Simulation summary

1. Ti(N(CH3)2)2Cl2 adsorbed on Si-terminated C49-TiSi2(021) (axes a < c < b): rev-vdW-DF2 (remark: this method missed its lab check on binding energies; some starts fell apart, so it may be short-lived) G_ads (harmonic), 10 Pa, 200 °C 0.02 eV, G_ads (harmonic), 10 Pa, 300 °C 0.36 eV, G_ads (harmonic), 10 Pa, 400 °C 0.70 eV
2. Al(CH₃)₂Cl(ads) on Ni₂Al₃(101̄1) with Al termination: r²SCAN+rVV10//rev-vdW-DF2 (remark: the same calculation in rev-vdW-DF2 missed its lab check on binding energies) G_ads (harmonic), 10 Pa, 200 °C -0.46 eV, G_ads (harmonic), 10 Pa, 300 °C -0.19 eV, G_ads (harmonic), 10 Pa, 400 °C 0.09 eV
3. Cu(P(CH3)3)Cp adsorbed on Cu(111): r²SCAN+rVV10//rev-vdW-DF2 (remark: the same calculation in rev-vdW-DF2 missed its lab check on binding energies) G_ads (harmonic), 10 Pa, 200 °C -0.87 eV, G_ads (harmonic), 10 Pa, 300 °C -0.60 eV, G_ads (harmonic), 10 Pa, 400 °C -0.34 eV
4. CH3OH adsorbed on Si/Ti-terminated Ti5Si3(0001): RPBE//rev-vdW-DF2 (remark: the same calculation in rev-vdW-DF2 missed its lab check on binding energies; the program warned about an electronic state) G_ads (harmonic), 10 Pa, 200 °C 0.68 eV, G_ads (harmonic), 10 Pa, 300 °C 0.91 eV, G_ads (harmonic), 10 Pa, 400 °C 1.14 eV
5. Al(Me-amd)(CH3)2 adsorbed on Al/Ir-terminated IrAl(110), Me-amd: N,N'-dimethylacetamidinate: optB88-vdW//rev-vdW-DF2 (remark: the same calculation in rev-vdW-DF2 missed its lab check on binding energies) G_ads (harmonic), 10 Pa, 200 °C -0.28 eV, G_ads (harmonic), 10 Pa, 300 °C 0.06 eV
6. CH₃CHO* on Al/Ru-terminated RuAl(110): r²SCAN+rVV10//rev-vdW-DF2 (remark: the same calculation in rev-vdW-DF2 missed its lab check on binding energies; the slab's lower magnetic state isn't used) G_ads (harmonic), 10 Pa, 200 °C -0.51 eV, G_ads (harmonic), 10 Pa, 300 °C -0.24 eV, G_ads (harmonic), 10 Pa, 400 °C 0.04 eV
7. SiBr₃I(ads) on Mo₅Si₃(110) with Si termination: r²SCAN+rVV10//rev-vdW-DF2 (remark: the same calculation in rev-vdW-DF2 missed its lab check on binding energies) G_ads (harmonic), 10 Pa, 200 °C 0.56 eV, G_ads (harmonic), 10 Pa, 300 °C 0.82 eV, G_ads (harmonic), 10 Pa, 400 °C 1.08 eV
8. HfI4 adsorbed on Si-terminated HfSi(210) (axes b < c < a): optB88-vdW//rev-vdW-DF2 (remark: the same calculation in rev-vdW-DF2 missed its lab check on binding energies) G_ads (harmonic), 10 Pa, 200 °C -1.98 eV, G_ads (harmonic), 10 Pa, 300 °C -1.70 eV, G_ads (harmonic), 10 Pa, 400 °C -1.42 eV
9. Al(EtCp) adsorbed on Al-terminated NiAl(100): optB88-vdW//rev-vdW-DF2 (remark: the same calculation in rev-vdW-DF2 missed its lab check on binding energies; an adsorbate's ring lies on the surface, and has nearly left its metal) G_ads (harmonic), 10 Pa, 200 °C -1.24 eV, G_ads (harmonic), 10 Pa, 300 °C -0.92 eV, G_ads (harmonic), 10 Pa, 400 °C -0.61 eV
10. Rh(100) with adsorbed CH₃CHCH₂: optB88-vdW//rev-vdW-DF2 (remark: the same calculation in rev-vdW-DF2 missed its lab check on binding energies) G_ads (harmonic), 10 Pa, 200 °C -0.17 eV, G_ads (harmonic), 10 Pa, 300 °C 0.09 eV, G_ads (harmonic), 10 Pa, 400 °C 0.34 eV
11. Ir(100) with adsorbed IrF₃: optB88-vdW//rev-vdW-DF2 (remark: the same calculation in rev-vdW-DF2 missed its lab check on binding energies) G_ads (harmonic), 10 Pa, 200 °C -3.03 eV, G_ads (harmonic), 10 Pa, 300 °C -2.75 eV, G_ads (harmonic), 10 Pa, 400 °C -2.46 eV
12. Cu(dmap)2 adsorbed on Al-terminated θ-CuAl2(001), dmap: 1-dimethylamino-2-propoxide: RPBE//rev-vdW-DF2 (remark: the same calculation in rev-vdW-DF2 missed its lab check on binding energies; a bond is so stretched that an adsorbate may be little more than its pieces) G_ads (harmonic), 10 Pa, 300 °C -0.74 eV, G_ads (harmonic), 10 Pa, 400 °C -0.43 eV
13. adsorbed SiI₂ on the Mo–Si-terminated t-MoSi₂(110) surface (t = tetragonal): optB88-vdW//rev-vdW-DF2 (remark: the same calculation in rev-vdW-DF2 missed its lab check on binding energies; some starts fell apart, so it may be short-lived) G_ads (harmonic), 10 Pa, 200 °C -1.94 eV, G_ads (harmonic), 10 Pa, 300 °C -1.67 eV, G_ads (harmonic), 10 Pa, 400 °C -1.41 eV
14. Al(C2H5)2Cp adsorbed on Al/Cu-terminated η2-CuAl(001) (axes b < c < a): rev-vdW-DF2 (remark: this method missed its lab check on binding energies; an adsorbate's ring lies on the surface, and has nearly left its metal) G_ads (harmonic), 10 Pa, 200 °C -0.07 eV, G_ads (harmonic), 10 Pa, 300 °C 0.26 eV, G_ads (harmonic), 10 Pa, 400 °C 0.58 eV
15. CH3C(CH2)NH2 adsorbed on Ni/Si-terminated NiSi(010) (axes b < a < c): RPBE//rev-vdW-DF2 (remark: the same calculation in rev-vdW-DF2 missed its lab check on binding energies) G_ads (harmonic), 10 Pa, 200 °C 0.29 eV, G_ads (harmonic), 10 Pa, 300 °C 0.60 eV, G_ads (harmonic), 10 Pa, 400 °C 0.90 eV
16. SiBr₃Cl on the Sc/Si-terminated ScSi(010) surface (c < a < b setting): RPBE//rev-vdW-DF2 (remark: the same calculation in rev-vdW-DF2 missed its lab check on binding energies) G_ads (harmonic), 10 Pa, 200 °C -0.77 eV, G_ads (harmonic), 10 Pa, 300 °C -0.52 eV, G_ads (harmonic), 10 Pa, 400 °C -0.28 eV